{"compound": "HfMnPd₆", "space_group": "P6₃/mmc, no. 194", "method": "r²SCAN", "D(E) averaged from about 0.4 eV below to about 0.4 eV above E_F [states/eV per atom]": 0.664, "spin polarization near the Fermi level [%]": 2.43, "maximum local spin moment [μB]": 4.279}
{"compound": "La₂ScAg", "space_group": "P4mm, no. 99", "method": "LDA", "D(E) averaged from about 0.4 eV below to about 0.4 eV above E_F [states/eV per atom]": 1.365}
{"compound": "NbRu₃Si₂", "space_group": "P4/mmm, no. 123", "system": "Ta_Nb center, 1 out of 4", "method": "SOGGA", "remark": "doubtful: it includes the strain energy of another functional's geometry", "substitution energy [eV]": -0.13}
{"compound": "CdZn₂S₂Te (112̄0)", "space_group": "P3m1, no. 156", "system": "8.1-Å-thick slab", "method": "WC", "electron affinity χ [eV]": 3.68}
{"compound": "Sc₃FeC₃", "space_group": "Cmcm, no. 63", "system": "Pt_Fe center, 1 out of 4", "method": "PBEsol+DMFT", "largest long-lived d-shell local moment in the paramagnetic state [μB]": 0.671, "largest unscreened (instantaneous) d-shell local moment [μB]": 1.820}
{"compound": "SnPt₂SSe₅", "space_group": "P3m1, no. 156", "system": "Va_S× center, 36-atom supercell, referenced to the pure elements", "method": "rVV10", "defect formation enthalpy ΔH_f [eV]": 1.81}
{"compound": "In2Al3P3Sb2", "space_group": "R3m", "system": "(11-20) surface, 4.2 Å film", "method": "r²SCAN", "electron affinity χ [eV]": 3.65}
{"compound": "Mo₃Al₈", "space_group": "C2/m, no. 12", "system": "Li_Al center (site 4 of 4), 1 out of 24", "method": "optB88-vdW", "D(E) averaged from about 0.4 eV below to about 0.4 eV above E_F [states/eV per atom]": 0.323}
{"compound": "Mn₂ZrWO₈ (1 0 0)", "space_group": "Cmmm, no. 65", "system": "9.7-Å-thick slab", "method": "HSE06", "remark": "not the ground state; doubtful: it includes the strain energy of another functional's geometry", "surface energy γ [J/m^2]": 1.42}
{"compound": "zirconium trisulfide", "space_group": "P2₁/m, no. 11", "system": "Ni_Zr center, 1 out of 8", "method": "optPBE-vdW", "substitution energy [eV]": 5.66}
{"compound": "Nb₂W₄PtAl", "space_group": "Pm, no. 6", "method": "PBEsol", "atomic volume [Å3/atom]": 15.8}
{"compound": "zinc telluride", "space_group": "Pmmn, no. 59", "system": "Cd_Zn center (site 1 of 2), 1 out of 12", "method": "PBEsol", "a-axis length [angstrom]": 4.313, "lattice parameter b [angstrom]": 13.28, "c-axis lattice parameter [angstrom]": 6.519, "mean dopant–neighbour distance over the 4 closest atoms [angstrom]": 2.769, "relative variation of the volume per atom [%]": 2.023}
{"compound": "TaWMo", "system": "(100) film, about 13 Å thick, with cobalt in place of the outermost molybdenum", "method": "HSEsol+SOC", "calculated bandgap energy [eV]": 0.00}
{"compound": "WReS₄", "space_group": "Pmmn, no. 59", "system": "sheet, 1-layer-thick film", "method": "HSE06", "calculated bandgap energy [eV]": 0.00}
{"compound": "MgLaCoAl₂", "space_group": "P4/mmm, no. 123", "method": "LDA", "remark": "doubtful: the average over energy may be far from the value at the Fermi level itself, and can even change the other way", "D(E) averaged from about 0.4 eV below to about 0.4 eV above E_F [states/eV per atom]": 0.441}
{"compound": "ZrFe₃Ge₂", "space_group": "P6₃/mmc, no. 194", "system": "Va_Fe× center (14-fold site), supercell of 36 atoms", "method": "PBEsol+DMFT", "largest long-lived d-shell local moment in the paramagnetic state [μB]": 2.457, "largest unscreened (instantaneous) d-shell local moment [μB]": 2.689}
{"compound": "Ti₅O₂ (0 0 1)", "space_group": "C2/c, no. 15", "system": "13.4-Å-thick slab", "method": "r²SCAN", "mean nearest-neighbour (NN) spacing [angstrom]": 2.049, "slab thickness d between the centres of the outermost atoms [angstrom]": 12.03, "minimum interatomic distance [angstrom]": 1.964}
{"compound": "CdGeN2", "space_group": "Pna21", "method": "AK13", "calculated bandgap energy [eV]": 1.89}
{"compound": "HfTiZnGa", "space_group": "I4̄m2, no. 119", "system": "Va_Hf× center, 32-atom supercell, referenced to the pure elements", "method": "PBEsol", "defect formation enthalpy ΔH_f [eV]": 1.79}
{"compound": "Cs₂BrClF₂", "space_group": "I4mm, no. 107", "system": "Cl_Br× center, 30-atom supercell, referenced to the pure elements", "method": "PBEsol", "defect formation enthalpy ΔH_f [eV]": 0.13}
{"compound": "RhPdAs", "space_group": "P4/nmm", "system": "(100) surface, 7.7 Å film", "method": "HISS", "D(E) averaged from about 0.2 eV below to about 0.2 eV above E_F [states/eV per atom]": 0.338}
{"compound": "NbWAlC", "space_group": "P3̄m1, no. 164", "method": "r²SCAN", "D(E) averaged from about 0.4 eV below to about 0.4 eV above E_F [states/eV per atom]": 0.393}
{"compound": "RbLiZnS₂", "space_group": "F222, no. 22", "method": "HSE06", "a-axis length [angstrom]": 4.003, "c-axis lattice parameter [angstrom]": 13.69, "D_calc [g/cm^3]": 3.361, "mean nearest-neighbour (NN) spacing [angstrom]": 2.623, "average nearest-neighbor distance around Zn (CN = 4) [angstrom]": 2.399}
{"compound": "TmAu₂", "space_group": "I4/mmm, no. 139", "method": "SevenNet-l3i5 (machine-learned potential)", "heat of formation [eV atom⁻¹]": -0.89}
{"compound": "In2Ga3AlP4Sb2", "space_group": "Cm", "method": "PET-MAD-S 1.6 (machine-learned potential)", "heat of formation [eV atom⁻¹]": -0.32}
{"compound": "Y₂Pt₆Al (0 0 1)", "space_group": "C2/m, no. 12", "system": "6.0-Å-thick slab", "method": "PBEsol", "D(E) averaged from about 0.2 eV below to about 0.2 eV above E_F [states/eV per atom]": 0.595}
{"compound": "LaY₂Pd₉", "space_group": "P4/mmm, no. 123", "system": "Sc_Y center, 1 out of 4", "method": "HSE06", "substitution energy [eV]": 0.22}
{"compound": "ScMoO₄F", "space_group": "C2/m, no. 12", "method": "HISS", "calculated bandgap energy [eV]": 6.10}
{"compound": "SiGe (0 1 0)", "space_group": "Cm, no. 8", "system": "7.9 Å film with H-terminated surfaces", "method": "LDA", "electron affinity χ [eV]": 3.40}
{"compound": "Nb₂CuZn₃ (101̄0)", "space_group": "P6₃/mmc, no. 194", "system": "13.0-Å-thick slab", "method": "vdW-DF-cx", "work function Φ [eV]": 3.55}
{"compound": "Mg₁₅Rh₃Cu₂Hg", "space_group": "C2/m, no. 12", "method": "HSE06", "calculated bandgap energy [eV]": 0.00}
{"compound": "MnNi6Zn", "space_group": "P-6m2", "system": "neutral Ni vacancy (site 1 of 2), 24-atom cell", "method": "PBEsol", "D(E) averaged from about 0.4 eV below to about 0.4 eV above E_F [states/eV per atom]": 1.184, "spin polarization near the Fermi level [%]": -13.28, "total magnetization of the cell [μB]": 16.35, "maximum local spin moment [μB]": 3.116}